According to HSE06, indium gallium aluminum nitride (In<sub>2</sub>GaAlN<sub>4</sub>) (space group Imm2, #44) ((001) in-plane biaxial strain of +1%) has a longest distance from Al to its first shell of neighbours of 1.944 Å and a strain normal to the (001) plane of -1.233 %.
At the r²SCAN level, the Ti-Ni-Pd-Al compound Ti<sub>5</sub>Ni<sub>3</sub>Pd<sub>3</sub>Al (space group Imm2, #44) (pressurized to 9 GPa) shows a longest distance from Al to its first shell of neighbours of 2.540 Å and a change in volume of -4.939 %.
At the HSE06 level, GaAl2P3 (space group Cc) (+1% uniaxial strain along [100]) shows a longest distance from Al to its first shell of neighbours of 2.377 Å and a mean transverse strain of -0.254 %.
At the r²SCAN level, ZrGa2-type TiAl<sub>2</sub> ((100) in-plane biaxial strain of +2.25%) shows a longest distance from Al to its first shell of neighbours of 2.951 Å and a strain normal to the (100) plane of -1.447 %.
According to HSE06, Al<sub>4</sub>InP<sub>2</sub>Sb<sub>3</sub> (space group Imm2, #44) (+1.5% strain applied along the [001] axis) has a longest distance from Al to its first shell of neighbours of 2.677 Å and a mean transverse strain of -0.475 %.
At the r²SCAN level, TiTaPt<sub>2</sub>AlCu<sub>3</sub> (space group Pmm2, #25) ((001) in-plane biaxial strain of -2%) shows a longest distance from Al to its first shell of neighbours of 2.823 Å and a strain normal to the (001) plane of 3.078 %.
According to r²SCAN, TiNbW2Al12 (space group Pmmm, #47) (ε_[100] = +1.5%, uniaxial) has a longest distance from Al to its first shell of neighbours of 2.866 Å and a mean transverse strain of -0.427 %.
At the r²SCAN level, monoclinic aluminium niobate (+1.6% strain applied along the [010] axis) shows a longest distance from Al to its first shell of neighbours of 1.958 Å and a mean transverse strain of -0.401 %.
According to r²SCAN, Al<sub>3</sub>B<sub>4</sub>P<sub>5</sub>As<sub>2</sub> (space group Imm2, #44) ((010) in-plane biaxial strain of +0.75%) has a longest distance from Al to its first shell of neighbours of 2.389 Å and a strain normal to the (010) plane of -0.304 %.
At the r²SCAN level, aluminum bismuth sulfide (AlBiS) (space group Cmc2<sub>1</sub>, #36) shows a longest distance from Al to its first shell of neighbours of 2.359 Å.
According to r²SCAN, ScAl4N5 (space group Immm) (-1.2% biaxial strain in the (001) plane) has a longest distance from Al to its first shell of neighbours of 2.096 Å and a strain normal to the (001) plane of 0.417 %.
At the r²SCAN level, the Ta-Ir-Al compound Ta<sub>2</sub>IrAl<sub>5</sub> (space group C2/m, #12) (+3.6% strain applied along the [010] axis) shows a longest distance from Al to its first shell of neighbours of 2.907 Å and a mean transverse strain of -0.900 %.
According to r2SCAN+D3(BJ), gallium aluminum selenide (GaAlSe<sub>3</sub>) (space group Cmc2<sub>1</sub>, #36) ((010) in-plane biaxial strain of +2.4%) has a longest distance from Al to its first shell of neighbours of 2.689 Å and a strain normal to the (010) plane of -1.292 %.
At the r²SCAN level, HfTiPd<sub>2</sub>Ni<sub>2</sub>Al<sub>2</sub> (space group Pmn2<sub>1</sub>, #31) ((001) in-plane biaxial strain of -1%) shows a longest distance from Al to its first shell of neighbours of 3.126 Å and a strain normal to the (001) plane of 1.622 %.
At the PBEsol level, indium aluminum gallium selenide (In<sub>2</sub>AlGaSe<sub>4</sub>) (space group P1, #1) ((010) in-plane biaxial strain of +0.8%) shows a longest distance from Al to its first shell of neighbours of 2.439 Å and a strain normal to the (010) plane of -0.577 %.
At the r²SCAN level, the Mo-Ni-Ag-Al compound MoNiAg<sub>2</sub>Al<sub>6</sub> (space group Amm2, #38) shows a longest distance from Al to its first shell of neighbours of 3.166 Å.